r²SCAN+rVV10 run on antipolar orthorhombic ZrO2 (space group Pbca) in which yttrium and titanium substitute for 12.5% and 6.25% of the cations, respectively, and 3.12% of the oxygen sites are left empty to compensate, fully relaxed Zr26Y4Ti2O62 supercell, one special quasi-random structure finished: volume per cation site = 34.16 Å³
r²SCAN+rVV10 run on Zn/Ta co-doped rocksalt AlN with 8.33% Zn and 4.17% Ta on the cation sites, fully relaxed Al42Zn4Ta2N48 supercell, one special quasi-random structure finished: volume per cation site = 17.05 Å³
r²SCAN+rVV10 run on ZrO2:(Sc,F) in the polar Pca2₁ phase, 3.12% cation-site Sc and 1.56% anion-site F, no applied stress, Zr31ScO63F quasirandom supercell (one configuration), homogeneous reversal via polar-spacer layer interchange (remark: another path to the same state is lower) finished: volume per cation site (at the transition state) = 36.54 Å³, calculated band gap (at the transition state) = 5.0 eV
r²SCAN+rVV10 run on polar orthorhombic Hf0.5Zr0.5O2 with Si substituting for 6.25% of the cations, (001) thin film under -2% biaxial strain, one quasirandom Hf15Zr15Si2O64 supercell finished: volume per cation site = 32.59 Å³, mean polar displacement of the anions from their fluorite sites = 0.238 Å, mean in-plane stress (positive if tensile) = -8.7 GPa
r²SCAN+rVV10 run on Hf0.5Zr0.5O2 in the polar orthorhombic phase (space group Pca2_1, No. 29) with uncompensated V_O on 3.12% of O sites, fully relaxed, one Hf16Zr16O62 SQS, uniform switching through the tetragonal P4_2/nmc structure finished: volume per cation site (at the transition state) = 33.47 Å³, calculated band gap (at the transition state) = 1.4 eV
r²SCAN+rVV10 run on orthorhombic Pca2₁ HfO2, (111) film, biaxial strain ε = +2%, uniform switching, spacer layer becoming polar and polar layer becoming spacer finished: volume per cation site (at the transition state) = 35.27 Å³, calculated band gap (at the transition state) = 5.5 eV
r²SCAN+rVV10 run on HfO2 in the polar orthorhombic Pca2_1 structure with Gd replacing 6.25% and Ce replacing 3.12% of the cations, charge-balanced by vacancies on 1.56% of the O sites, σ = 0, Hf29Gd2CeO63 SQS (one configuration), homogeneous P reversal through Pbcm, O anions traversing the metal planes (remark: 4f levels left out) finished: volume per cation site (at the transition state) = 33.20 Å³, calculated band gap (at the transition state) = 2.0 eV
r²SCAN+rVV10 run on rock salt GaN with Sb on 4.17% of the cation sites, stress-free, one quasi-random Ga46Sb2N48 cell (remark: an electronic state is unsure) finished: volume per cation site = 19.20 Å³
r²SCAN+rVV10 run on Zn/Si co-doped rocksalt AlN with 25% Zn and 25% Si on the cation sites, fully relaxed Al24Zn12Si12N48 supercell, one special quasi-random structure finished: volume per cation site = 16.86 Å³
r²SCAN+rVV10 run on Sb-doped polar orthorhombic Hf0.5Zr0.5O2 (Pca2₁) with Sb on 18.8% of cation sites and charge-compensating vacancies on 4.69% of O sites, σ = 0, Hf13Zr13Sb6O61 SQS (one configuration), homogeneous P reversal through Pbcm, O anions traversing the metal planes finished: volume per cation site (at the transition state) = 33.79 Å³, calculated band gap (at the transition state) = 2.0 eV
r²SCAN+rVV10 run on Sc-doped polar orthorhombic Hf0.5Zr0.5O2 (Pca2₁) with Sc on 6.25% of cation sites and charge-compensating vacancies on 1.56% of O sites, (001) thin film under -2% biaxial strain, one quasirandom Hf15Zr15Sc2O63 supercell finished: volume per cation site = 32.61 Å³, mean polar displacement of the anions from their fluorite sites = 0.285 Å, mean in-plane stress (positive if tensile) = -9.9 GPa
r²SCAN+rVV10 run on layered hexagonal (held flat) AlN with Sc on 50% of the cation sites, with the dopants confined to every second basal plane, stress-free, Al24Sc24N48 cell finished: volume per cation site = 23.29 Å³, c/a ratio = 1.234
r²SCAN+rVV10 run on Ge-doped wurtzite Zn0.67Mg0.33O with Ge on 2.08% of cation sites and charge-compensating vacancies on 2.08% of cation sites, fully relaxed Zn30Mg16GeO48 supercell, one special quasi-random structure finished: volume per cation site = 23.47 Å³, c/a ratio = 1.587, mean internal parameter u = 0.3889
r²SCAN+rVV10 run on tetragonal (P42/nmc) ZrO2 with Mo on 6.25% of the cation sites and compensating vacancies on 3.12% of the cation sites, stress-free, one quasi-random Zr29Mo2O64 cell finished: volume per cation site = 33.75 Å³
r²SCAN+rVV10 run on Ce-doped m-HfO2 (P21/c), 12.5 cat% Ce, film constrained in plane to the (111) net of the polar phase, biaxially strained by +2%, own lowest-energy orientation, alloy modeled by one Hf28Ce4O64 SQS finished: volume per cation site = 34.21 Å³, mean in-plane stress (positive if tensile) = -1.7 GPa
r²SCAN+rVV10 run on Lu-substituted Ga0.75Sc0.25N in the layered hexagonal phase, kept flat, with Lu at 2.08% cation-site occupancy, fully relaxed Ga35Sc12LuN48 supercell, one special quasi-random structure finished: volume per cation site = 23.25 Å³, c/a ratio = 1.333
r²SCAN+rVV10 run on Ca-V co-doped h-BN-like AlN (8.33% Ca, 4.17% V of cation sites), constrained to be planar, fully relaxed Al42Ca4V2N48 supercell, one special quasi-random structure finished: volume per cation site = 20.44 Å³, c/a ratio = 1.263
r²SCAN+rVV10 run on Ca-doped polar orthorhombic Hf0.5Zr0.5O2 (Pca2₁) with Ca on 3.12% of cation sites and charge-compensating vacancies on 1.56% of O sites, fully relaxed Zr16Hf15CaO63 supercell, one special quasi-random structure finished: volume per cation site = 33.68 Å³, mean polar displacement of the anions from their fluorite sites = 0.274 Å
r²SCAN+rVV10 run on t-phase (P42/nmc) HfO2 with Si dopants on 6.25% of cation sites filling adjacent cation planes in turn, planes normal to c in the polar phase, Hf30Si2O64 supercell, zero stress (remark: the tetragonal cell is distorted, and is tetragonal only on average) finished: volume per cation site = 32.87 Å³
r²SCAN+rVV10 run on polar orthorhombic HfO2 with Sn substituting for 6.25% of the cations, (001) thin film under +2% biaxial strain, one quasirandom Hf30Sn2O64 supercell finished: volume per cation site = 34.13 Å³, mean polar displacement of the anions from their fluorite sites = 0.250 Å, mean in-plane stress (positive if tensile) = 8.0 GPa
r²SCAN+rVV10 run on ZrO2 with vanadium on 12.5% of its cation sites and charge-compensating vacancies on 3.12% of its cation sites, in the polar orthorhombic Pca2_1 phase, no applied stress, Zr27V4O64 quasirandom supercell (one configuration), homogeneous reversal via polar-spacer layer interchange finished: volume per cation site (at the transition state) = 34.10 Å³, calculated band gap (at the transition state) = 1.9 eV
r²SCAN+rVV10 run on tetragonal (P42/nmc) ZrO2 doped with 6.25 at.% Si (cation basis), film constrained in plane to the (111) net of the polar phase, biaxially strained by -3%, own lowest-energy orientation, alloy modeled by one Zr30Si2O64 SQS (remark: the tetragonal cell is distorted, and is tetragonal only on average) finished: volume per cation site = 33.31 Å³, mean in-plane stress (positive if tensile) = -2.9 GPa
r²SCAN+rVV10 run on polar orthorhombic Hf0.5Zr0.5O2 with Ti substituting for 6.25% of the cations, Hf15Zr15Ti2O64 SQS (one configuration), (001) film strained biaxially by 0%, collective polarization reversal, o-t-o path finished: volume per cation site (at the transition state) = 33.35 Å³, calculated band gap (at the transition state) = 3.6 eV
r²SCAN+rVV10 run on Gd-doped wurtzite AlN with Gd on 8.33% of cation sites, (0001) thin film under +2% biaxial strain, one quasirandom Al44Gd4N48 supercell finished: volume per cation site = 22.46 Å³, c/a ratio = 1.536, mean internal parameter u = 0.3903, mean in-plane stress (positive if tensile) = 7.7 GPa
r²SCAN+rVV10 run on wurtzite GaN with Ca on 12.5% of the cation sites and compensating vacancies on 4.17% of the N sites, stress-free, one quasi-random Ga42Ca6N46 cell finished: volume per cation site = 23.72 Å³, c/a ratio = 1.603, mean internal parameter u = 0.3890
r²SCAN+rVV10 run on Mg-doped polar orthorhombic HfO2 (Pca2₁) with Mg on 3.12% of cation sites and charge-compensating vacancies on 1.56% of O sites, biaxially strained (-1%) (001) film, single Hf31MgO63 SQS, coherent polarization reversal, O-crossing path through Pbcm (cation planes traversed) finished: volume per cation site (at the transition state) = 32.17 Å³, calculated band gap (at the transition state) = 4.0 eV
r²SCAN+rVV10 run on polar orthorhombic (Pca21) HfO2 with Zr on 75% of the cation sites, with the dopants filling adjacent cation planes in turn, normal to the polar phase's b axis, stress-free, Zr24Hf8O64 cell, lowest unconstrained path found for polarization reversal in 32 formula units finished: volume per cation site (at the transition state) = 33.72 Å³, calculated band gap (at the transition state) = 4.7 eV
r²SCAN+rVV10 run on wurtzite AlN with In on 8.33% of the cation sites, (0001) film at -1% biaxial strain, one quasi-random Al44In4N48 cell, uniform polarization reversal through the layered hexagonal structure finished: volume per cation site (at the transition state) = 19.17 Å³, c/a ratio (at the transition state) = 1.476, calculated band gap (at the transition state) = 3.6 eV
r²SCAN+rVV10 run on Ca and Ta co-doped wurtzite AlN (16.7% and 8.33% of cation sites, respectively), fully relaxed Al36Ca8Ta4N48 supercell, one special quasi-random structure finished: volume per cation site = 23.30 Å³, c/a ratio = 1.577, mean internal parameter u = 0.3856
r²SCAN+rVV10 run on polar orthorhombic (Pca21) HfO2 with Gd on 6.25% of the cation sites and Ta on 6.25% of the cation sites, stress-free, one quasi-random Hf28Gd2Ta2O64 cell finished: volume per cation site = 33.41 Å³, mean polar displacement of the anions from their fluorite sites = 0.286 Å
r²SCAN+rVV10 run on Al0.75Sc0.25N:Hf with compensating cation vacancies, layered hexagonal with the layers fixed flat, cation-site fractions 12.5% Hf and 4.17% vacant, fully relaxed Al28Sc12Hf6N48 supercell, one special quasi-random structure finished: volume per cation site = 22.44 Å³, c/a ratio = 1.259
r²SCAN+rVV10 run on cubic zinc-blende ZnO with 4.17% of the cations substituted by Li and 4.17% by Ga, fully relaxed Zn44Li2Ga2O48 supercell, one special quasi-random structure finished: volume per cation site = 23.25 Å³